Simulation summary

- triclinic RbAg₂VBr₆ in P1, #1: r2SCAN+U+rVV10 shifted to the HSE06 gap refractive index n (λ → ∞) 2.06, optical dielectric constant 4.23, n at 589 nm 2.03, long-wavelength refractive-index anisotropy 0.073, optical birefringence at 589 nm 0.207, direct-transition absorption onset at α = 1 × 10⁴ cm⁻¹ 1.83 eV
- monoclinic Na₂Ag₂HfSe₄ in C2/m, #12: r2SCAN shifted to the HSE06 gap refractive index n (λ → ∞) 2.74, optical dielectric constant 7.51, n at 589 nm 3.14, long-wavelength refractive-index anisotropy 0.374, optical birefringence at 589 nm 0.739, direct-transition absorption onset at α = 1 × 10⁴ cm⁻¹ 1.26 eV
- monoclinic Ce₃CCl₅ in C2/c, #15: r2SCAN+U shifted to the HSE06 gap refractive index n (λ → ∞) 1.98, optical dielectric constant 3.93, n at 589 nm 2.04, long-wavelength refractive-index anisotropy 0.063, optical birefringence at 589 nm 0.072, Abbe coefficient 23
- orthorhombic BaSnO₃ in Pnma, #62: r2SCAN shifted to the HSE06 gap refractive index n (λ → ∞) 1.82, optical dielectric constant 3.32, n at 589 nm 1.86, long-wavelength refractive-index anisotropy 0.044, optical birefringence at 589 nm 0.046, Abbe coefficient 31; vs experiment: BaSnO3 (Pm-3m): refractive index 2.07, electronic permittivity 3.3 (single crystal, 298 K, flux-grown)
- Pr3Cu3Sb4 in I-43d: r2SCAN shifted to the HSE06 gap (remark: 4f levels left out) refractive index n (λ → ∞) 4.67, optical dielectric constant 21.8, n at 589 nm 5.01, direct-transition absorption onset at α = 1 × 10⁴ cm⁻¹ 0.73 eV, theoretical absorption edge offset above Eg 0.27 eV, direct-transition absorption onset at α = 10 × 10⁴ cm⁻¹ 1.32 eV
- tetragonal Cs₂SeI₂Br₄ in I4/mmm, #139: r2SCAN+rVV10 shifted to the HSE06 gap refractive index n (λ → ∞) 3.81, optical dielectric constant 14.5, long-wavelength refractive-index anisotropy 3.345, optical birefringence at 589 nm 2.063, direct-transition absorption onset at α = 1 × 10⁴ cm⁻¹ 0.95 eV, theoretical absorption edge offset above Eg 0.00 eV
- K2ThTeO6 in Fm-3m: r2SCAN shifted to the HSE06 gap refractive index n (λ → ∞) 1.84, optical dielectric constant 3.37, n at 589 nm 1.86, Abbe coefficient 47, direct-transition absorption onset at α = 1 × 10⁴ cm⁻¹ 5.77 eV, theoretical absorption edge offset above Eg 0.71 eV
- tetragonal CaFeSi₄O₁₀ in P4/ncc, #130: r2SCAN+U shifted to the HSE06 gap refractive index n (λ → ∞) 1.62, optical dielectric constant 2.61, n at 589 nm 1.63, long-wavelength refractive-index anisotropy 0.010, optical birefringence at 589 nm 0.012, Abbe coefficient 58
- Bi4MgS7 in Cm: r2SCAN shifted to the HSE06 gap+SOC refractive index n (λ → ∞) 3.51, optical dielectric constant 12.3, n at 589 nm 4.15, long-wavelength refractive-index anisotropy 0.488, optical birefringence at 589 nm 0.404, direct-transition absorption onset at α = 1 × 10⁴ cm⁻¹ 1.05 eV
- orthorhombic C₁₄H₁₂Br₂S₃ in P2₁2₁2, #18: r2SCAN+rVV10 shifted to the HSE06 gap refractive index n (λ → ∞) 1.87, optical dielectric constant 3.49, n at 589 nm 1.92, long-wavelength refractive-index anisotropy 0.192, optical birefringence at 589 nm 0.215, Abbe coefficient 23
- RbK2HoV2O8 in P-3m1: r2SCAN shifted to the HSE06 gap refractive index n (λ → ∞) 1.82, optical dielectric constant 3.33, n at 589 nm 1.86, long-wavelength refractive-index anisotropy 0.065, optical birefringence at 589 nm 0.069, Abbe coefficient 30
- monoclinic ZnFeO(PO₄) in Cc, #9: r2SCAN+U shifted to the HSE06 gap refractive index n (λ → ∞) 1.85, optical dielectric constant 3.42, n at 589 nm 1.90, long-wavelength refractive-index anisotropy 0.171, optical birefringence at 589 nm 0.206, Abbe coefficient 21
- tetragonal FrMnP in P4/nmm, #129: r2SCAN+rVV10 shifted to the HSE06 gap refractive index n (λ → ∞) 2.96, optical dielectric constant 8.74, n at 589 nm 3.54, long-wavelength refractive-index anisotropy 0.250, optical birefringence at 589 nm 0.001, direct-transition absorption onset at α = 1 × 10⁴ cm⁻¹ 1.27 eV
- cubic K₃Bi in Fm3̄m, #225: r2SCAN+rVV10 shifted to the HSE06 gap refractive index n (λ → ∞) 2.79, optical dielectric constant 7.79, n at 589 nm 3.45, direct-transition absorption onset at α = 1 × 10⁴ cm⁻¹ 0.82 eV, theoretical absorption edge offset above Eg 0.04 eV, direct-transition absorption onset at α = 10 × 10⁴ cm⁻¹ 1.91 eV
- monoclinic AmTiSiO₅ in Cc, #9: r2SCAN+U shifted to the HSE06 gap refractive index n (λ → ∞) 2.61, optical dielectric constant 6.80, n at 589 nm 1.76, long-wavelength refractive-index anisotropy 1.008, optical birefringence at 589 nm 1.079, direct-transition absorption onset at α = 1 × 10⁴ cm⁻¹ 1.10 eV
- cubic KHg₂UCl₆ in Fm3̄m, #225: r2SCAN+U shifted to the HSE06 gap refractive index n (λ → ∞) 1.83, optical dielectric constant 3.34, n at 589 nm 1.74, direct-transition absorption onset at α = 1 × 10⁴ cm⁻¹ 1.88 eV, theoretical absorption edge offset above Eg 0.07 eV, direct-transition absorption onset at α = 10 × 10⁴ cm⁻¹ 3.49 eV